Calculated properties

the gas-phase reaction Si(CH2tBu)Cl3 → SiCl3 + CH2tBu by a collision-limit estimate on ωB97M(2)//PBE0-D3(BJ) (remark: not checked against measurements) → log10 of an upper bound on the high-pressure rate constant in s⁻¹ (200 °C) -22.2, log10 of an upper bound on the high-pressure rate constant in s⁻¹ (300 °C) -14.8, log10 of an upper bound on the high-pressure rate constant in s⁻¹ (400 °C) -9.5
the gas-phase reaction SnCl2(OiPr)2 → SnCl(OiPr)2 + Cl by a collision-limit estimate on ωB97M-V//PBE0-D3(BJ) (remark: not checked against measurements) → log10 of an upper bound on the high-pressure rate constant in s⁻¹ (200 °C) -22.3, log10 of an upper bound on the high-pressure rate constant in s⁻¹ (300 °C) -15.3, log10 of an upper bound on the high-pressure rate constant in s⁻¹ (400 °C) -10.4
gas-phase reaction MoCpEt(CO)3 → MoCp(CO)3 + Et by a collision-limit estimate on PBE0-D3(BJ) (remark: not checked against measurements) → log10 of an upper bound on the high-pressure rate constant in s⁻¹ (200 °C) 2.1, log10 of an upper bound on the high-pressure rate constant in s⁻¹ (300 °C) 5.2, log10 of an upper bound on the high-pressure rate constant in s⁻¹ (400 °C) 7.5
the gas-phase reaction ZrI4 → ZrI3 + I by a collision-limit estimate on CCSD(T)//PBE0-D3(BJ) (remark: not checked against measurements) → log10 of an upper bound on the high-pressure rate constant in s⁻¹ (200 °C) -18.9, log10 of an upper bound on the high-pressure rate constant in s⁻¹ (300 °C) -12.5, log10 of an upper bound on the high-pressure rate constant in s⁻¹ (400 °C) -8.0
gas-phase reaction Y(iBu)Cl2 → YCl2 + iBu by a collision-limit estimate on ωB97M(2)//PBE0-D3(BJ) (remark: not checked against measurements) → log10 of an upper bound on the high-pressure rate constant in s⁻¹ (200 °C) -11.4, log10 of an upper bound on the high-pressure rate constant in s⁻¹ (300 °C) -5.9, log10 of an upper bound on the high-pressure rate constant in s⁻¹ (400 °C) -2.1
gas-phase reaction Sc(C5Me5)3 → Sc(C5Me5)2 + C5Me5 by a collision-limit estimate on r²SCAN-D4//PBE0-D3(BJ) (remark: not checked against measurements) → log10 of an upper bound on the high-pressure rate constant in s⁻¹ (200 °C) 11.1
gas-phase reaction BCl2(NHEt) → BCl2 + NHEt by a collision-limit estimate on r²SCAN-D4//PBE0-D3(BJ) (remark: not checked against measurements) → log10 of an upper bound on the high-pressure rate constant in s⁻¹ (200 °C) -36.9, log10 of an upper bound on the high-pressure rate constant in s⁻¹ (300 °C) -27.1, log10 of an upper bound on the high-pressure rate constant in s⁻¹ (400 °C) -20.2
gas-phase reaction SnCl(NMe2)3 → SnCl(NMe2)2 + NMe2 by a collision-limit estimate on PBE0-D3(BJ) (remark: not checked against measurements) → log10 of an upper bound on the high-pressure rate constant in s⁻¹ (200 °C) -2.0, log10 of an upper bound on the high-pressure rate constant in s⁻¹ (300 °C) 2.0, log10 of an upper bound on the high-pressure rate constant in s⁻¹ (400 °C) 4.8